{"formula": "tetragonal Pt3PdRh2", "sg": "P4/mmm", "xc": "r2SCAN", "unscreened plasma energy of free electrons [eV]": 6.47, "least unscreened plasma energy over polarisations [eV]": 5.82, "plasmonic quality −ε1/ε2 at 633 nm": 1.1, "sunlight absorbed by an opaque piece [%]": 18, "daylight through a 10 nm film [%]": 15, "width of hyperbolic range [eV]": 0.00}
{"formula": "MgGaCrS4", "sg": "Imma", "xc": "r2SCAN", "electron density of states mass [m_e]": 0.44, "effective density of conduction states at 300 K [per cm³]": 7.3e+18, "distance to the next conduction band of its spin [eV]": 0.24, "hole mass [m_e]": 1.2, "hole density of states mass [m_e]": 2.2, "effective density of valence states at 300 K [per cm³]": 8e+19}
{"formula": "tetragonal Ga2Fe2LaB", "sg": "P4/mmm", "xc": "r2SCAN", "mean Bader charge (La) [e]": 1.43, "mean Bader charge (Fe) [e]": 0.08, "mean Bader charge (Ga) [e]": -0.40, "mean Bader charge (B) [e]": -0.80}
{"formula": "Cs4BiSbCl12", "sg": "I41/amd", "xc": "HSE06", "calculated band gap with spin-orbit coupling [eV]": 1.29}
{"formula": "ScHf4Zn5", "sg": "P4/mmm", "xc": "r2SCAN", "mean Bader charge (Sc) [e]": 1.43, "mean Bader charge (Hf) [e]": 1.06, "mean Bader charge (Zn) [e]": -1.14}
{"formula": "Ce4Si3S12", "sg": "R3c", "xc": "r2SCAN", "mean Bader basin volume (Ce) [Å³]": 20.2, "mean Bader basin volume (Si) [Å³]": 5.5, "mean Bader basin volume (S) [Å³]": 27.8}
{"formula": "monoclinic Ag3PdBa6", "sg": "P21/c", "xc": "r2SCAN", "net magnetic moment [μB/atom]": 0.04}
{"formula": "YMg4Zn", "sg": "Pmma", "xc": "r2SCAN", "shear modulus [GPa]": 23.9, "Young's modulus [GPa]": 61.3, "Poisson ratio": 0.28, "density [g/cm³]": 3.06, "hydrostatic bulk modulus [GPa]": 46.7, "universal anisotropy index": 4.8}
{"formula": "monoclinic Bi2Pd2ScY", "sg": "Pm", "xc": "r2SCAN", "energy above hull [meV/atom]": 9, "cohesive energy [eV/atom]": 4.46, "density [g/cm³]": 8.91, "formation energy with spin-orbit coupling [eV/atom]": -0.930}
{"formula": "hexagonal Sn5Ba", "sg": "P6/mmm", "xc": "r2SCAN", "volume [Å³/atom]": 30.4}
{"formula": "hexagonal Hf3GeN2", "sg": "P63/mmc", "xc": "r2SCAN", "plasma frequency [eV]": 4.50, "rms Fermi velocity [×10⁵ m/s]": 6.14, "resistivity times mean free path [×10⁻¹⁶ Ω m²]": 15.6, "lowest plasma frequency [eV]": 4.44, "highest plasma frequency [eV]": 4.53, "resistivity times mean free path along best axis [×10⁻¹⁶ Ω m²]": 15.2}
{"formula": "Ca3PtZn", "sg": "P21/c", "xc": "r2SCAN", "formation energy [eV/atom]": -0.54}
{"formula": "C3H5F5N2O2V2", "sg": "P21", "xc": "r²SCAN+rVV10 shifted to the HSE06 gap", "refractive index at long wavelengths": 1.65, "electronic permittivity": 2.72, "refractive index at 589 nm": 1.67, "birefringence at long wavelengths": 0.266, "birefringence at 589 nm": 0.279, "Abbe number": 48}
{"formula": "monoclinic SmLaNBr3", "sg": "C2/m", "xc": "r²SCAN+rVV10", "quadrupole coupling size (N) [MHz]": 0.743, "highest NQR line (N) [MHz]": 0.572}
{"formula": "monoclinic Cu2PtY8", "sg": "C2/m", "xc": "r2SCAN", "calculated band gap with spin-orbit coupling [eV]": 0.00}
{"formula": "monoclinic ScBiK2Se4", "sg": "P2/m", "xc": "r²SCAN+rVV10", "electrons per atom (filled shells, K 3p)": 6.0, "band centre from the valence band top (filled shells, K 3p) [eV]": -13.58, "electrons per atom (filled shells, Bi 6s)": 2.0, "band centre from the valence band top (filled shells, Bi 6s) [eV]": -9.90, "electrons per atom (filled shells, Bi 6p)": 2.3, "electrons per atom (filled shells, Sc 3d)": 1.5}